Simulation summary

r²SCAN run on magnesium impurity at the CSL Σ5 (210)[001] symmetric tilt boundary in fcc iridium, one segregated atom for every 0.83 nm² of boundary (remark: not checked against measurements; the fracture surfaces are metastable) finished: FS segregation energy with the solute in its most stable site on either fracture surface, substitutional site in bulk Ir as zero (negative = bound) = -1.71 eV